According to r2SCAN, the (011) surface of Sr4La2Bi2Mg3NiTa2Sb2O24 [P-1] (against: InP) (remark: from the mean of two faces 1.0 eV apart; about 1.5 eV more on a face of like energy) has a semilocal ionisation energy of 4.37 eV and a semilocal electron affinity of 1.40 eV.
According to r2SCAN, the (01-12) B2 La1 O6 Sc1 surface [No. 148] (against: SiC) has a semilocal ionisation energy of 7.81 eV and a semilocal electron affinity of 2.57 eV.
According to r2SCAN+rVV10, the (0 0 1) Ba2 Cu1 F1 Mg1 O2 Te1 surface [No. 129] has a semilocal ionisation energy of 1.16 eV and a semilocal electron affinity of -0.31 eV.
According to r2SCAN+rVV10, the (10-14) B2 O6 Pb1 Zn1 surface [No. 148] (atoms: relaxed in HSE06) has a semilocal ionisation energy of 7.69 eV and a semilocal electron affinity of 5.82 eV.
According to r2SCAN, the (1 0 0) Bi1 O4 Ti1 Tl1 surface [No. 14] (against: CdTe) has a semilocal ionisation energy of 4.96 eV and a semilocal electron affinity of 2.09 eV.
According to r2SCAN+rVV10, the (100) surface of BaH2S4 [P21] has a semilocal ionisation energy of 4.64 eV and a semilocal electron affinity of 2.64 eV.
At the r2SCAN level, the (1 1 0) double half-Heusler Ti2FeNiSb2 surface shows a semilocal ionisation energy of 4.42 eV and a semilocal electron affinity of 3.66 eV.
At the r2SCAN+rVV10 level, the (11-20) As6 Ge5 O25 surface [No. 148] (atoms: as cut) shows a semilocal ionisation energy of 10.68 eV and a semilocal electron affinity of 7.06 eV.
At the r2SCAN+rVV10 level, the (1 1 0) Cu3 S2 Te2 V1 surface [No. 35] (against: TiO2) shows a semilocal ionisation energy of 4.30 eV and a semilocal electron affinity of 3.63 eV.
According to r2SCAN+rVV10, the (0 0 1) As2 Cd1 N2 Th2 Zn1 surface [No. 10] (against: TiO2) has a semilocal ionisation energy of 4.12 eV and a semilocal electron affinity of 3.26 eV.
According to r2SCAN+rVV10, the (10-1) surface of La16Ga8AsN23 [P2] (remark: from the mean of two faces 0.4 eV apart) has a semilocal ionisation energy of 3.68 eV and a semilocal electron affinity of 2.18 eV.
At the r2SCAN+rVV10 level, the (10-11) surface of Sr2(CN2)F2 [P-3m1] shows a semilocal ionisation energy of 5.08 eV and a semilocal electron affinity of 1.04 eV.